{"formula": "IrCo2CuAl4", "sg": "R-3m", "xc": "HSE06", "calculated Eg [eV]": 0.0}
{"formula": "MgHf4N5", "sg": "I4/m, no. 87", "case": "under uniaxial strain of +1.5% in the [001] direction", "xc": "PBEsol", "calculated Eg [eV]": 0.0}
{"formula": "Y4In2O", "sg": "P2_1/m, no. 11", "case": "(001) biaxial strain, ε = -2%", "xc": "PBEsol", "calculated Eg [eV]": 0.0}
{"formula": "Co6LiZnGa4", "sg": "I4/mmm, no. 139", "case": "(100) biaxial strain, ε = +0.5%", "xc": "r2SCAN", "calculated Eg [eV]": 0.0}
{"formula": "Lu3ScSb4", "sg": "Pm-3m", "case": "+3% uniaxial strain along [111], other dimensions held", "xc": "LDA", "calculated Eg [eV]": 0.0}
{"formula": "NaCaCoH6", "sg": "F-43m", "xc": "B3PW91", "calculated Eg [eV]": 4.6}
{"formula": "CrCo3S4", "sg": "P-43m, no. 215", "xc": "rSCAN", "calculated Eg [eV]": 0.0}
{"formula": "MgHg4SeTe4", "sg": "Imm2, no. 44", "xc": "LDA", "remark": "doubtful: the gap is so narrow that the bands may be crossed or inverted", "calculated Eg [eV]": 0.1}
{"formula": "LuNiF5", "sg": "C2/c", "xc": "r2SCAN", "calculated Eg [eV]": 3.0}
{"formula": "CuTePSe", "sg": "R3m, no. 160", "case": "cell parameters taken from CuTeAsSe", "xc": "LDA", "calculated Eg [eV]": 0.2}
{"formula": "Si5C", "sg": "P2/m, no. 10", "case": "(001) biaxial strain, ε = -0.75%", "xc": "revTPSS", "calculated Eg [eV]": 0.0}
{"formula": "Zr2SnS6", "sg": "P-3m1, no. 164", "case": "(0001) biaxial strain, ε = -2.4%", "xc": "LDA", "calculated Eg [eV]": 0.6}
{"formula": "Fe7Co", "sg": "Fm-3m, no. 225", "xc": "rVV10", "calculated Eg [eV]": 0.0}
{"formula": "ZrTa2W8", "sg": "C2/m", "xc": "HISS", "calculated Eg [eV]": 0.0}
{"formula": "ZnY2SiN4", "sg": "I-42m, no. 121", "xc": "evGW0@PBEsol", "calculated Eg [eV]": 1.6}
{"formula": "IrPd2NiSi4", "sg": "Pm, no. 6", "xc": "LAK", "calculated Eg [eV]": 0.0}
{"formula": "WIr5Pd2", "sg": "Fmmm", "case": "on the lattice of WPt5Pd2", "xc": "PBEsol", "calculated Eg [eV]": 0.0}
{"formula": "Cd2CuHgTe4", "sg": "Pmm2, no. 25", "xc": "r2SCAN", "calculated Eg [eV]": 0.0}
{"formula": "C17H15NO4", "sg": "P1, no. 1", "case": "+2% equibiaxial strain in (001), other strain components zero", "xc": "r2SCAN+D3(BJ)", "calculated Eg [eV]": 2.7}
{"formula": "Pt3SSe3Te2", "sg": "Cm", "case": "-1% biaxial strain in the (001) plane", "xc": "PBEsol", "calculated Eg [eV]": 0.0}
{"formula": "NbS (niobium monosulfide)", "sg": "P-6m2, no. 187", "case": "under uniaxial strain of +0.75% in the [1-100] direction", "xc": "PBEsol+DMFT", "calculated Eg [eV]": 0.0}
{"formula": "Ca2HfS4", "sg": "Pbam, no. 55", "xc": "DD-RSH-CAM", "calculated Eg [eV]": 2.6}
{"formula": "Pt8Al", "sg": "I4/mmm, no. 139", "xc": "HSE06", "calculated Eg [eV]": 0.0}
{"formula": "YScSe", "sg": "P4/nmm, no. 129", "case": "cell parameters taken from YScTe", "xc": "HSE03", "calculated Eg [eV]": 0.0}
{"formula": "Cd2As3I", "sg": "C2/c, no. 15", "case": "+2% equibiaxial strain in (010), other strain components zero", "xc": "r2SCAN", "calculated Eg [eV]": 1.0}
{"formula": "Ti3SbO2", "sg": "P-3m1", "xc": "SOGGA11", "calculated Eg [eV]": 0.0}
{"formula": "La4Au3Li", "sg": "Pmm2", "xc": "HSE06", "calculated Eg [eV]": 0.0}
{"formula": "Hf3B4", "sg": "Immm, no. 71", "xc": "HSEsol", "calculated Eg [eV]": 0.0}
{"formula": "In3Ga4AlP8", "sg": "Pm", "xc": "HSE06", "calculated Eg [eV]": 1.7}
{"formula": "Cd2Zn2SeTe3", "sg": "Fmm2, no. 42", "xc": "r2SCAN", "calculated Eg [eV]": 1.2}
{"formula": "LaCr12", "sg": "I4/mmm, no. 139", "xc": "PBEsol+DMFT", "calculated Eg [eV]": 0.0}
{"formula": "UNi2In", "sg": "Fm-3m, no. 225", "xc": "LDA", "calculated Eg [eV]": 0.0, "measured": "band gap = 0 eV (MnCu2Al type, a metal, no gap)"}